DFT results

With DFT (PBEsol), we obtain for tetragonal La16Si11V (P-4) an energy of formation of -0.52 eV/atom.
With HSEsol, we obtain for beta-silicon carbide an energy of formation of -0.31 eV/atom. Experiment gives it a formation enthalpy of -65.3 kJ/mol, or -0.338 eV/atom (cubic, beta, 298.15 K).
With r2SCAN meta-GGA, we obtain for ZrTa2C3 (Immm) an energy of formation of -0.81 eV/atom.
Calculations on HfTiN2 (R-3m) with DFT (PBEsol) yield an energy of formation of -1.87 eV/atom.
Calculations on monoclinic CaMn3O14P4 (P21/c) with r2SCAN+U yield an energy of formation of -2.61 eV/atom.
Calculations on cubic Co15Ga16 (Fm-3m) with r2SCAN meta-GGA yield an energy of formation of -0.19 eV/atom.
With r2SCAN+rVV10, we obtain for tetragonal O12RaSr3Ti4 (I4mm) an energy of formation of -3.47 eV/atom.
With r2SCAN meta-GGA, we obtain for wurtzite-stannite Cu2CdGeS4 (Pmn21) an energy of formation of -0.53 eV/atom.
With HSE06 hybrid DFT, we obtain for indium vanadate-V an energy of formation of -2.02 eV/atom.
Calculations on rhombohedral CN2OSr2 (R-3m) with r2SCAN+rVV10 yield an energy of formation of -1.66 eV/atom.
With r2SCAN meta-GGA, we obtain for orthorhombic Mg4NiPb (Immm) an energy of formation of -0.12 eV/atom.
With r2SCAN+U, we obtain for rhombohedral BiFeO24P6Ti2Zn2 (R3) an energy of formation of -2.41 eV/atom.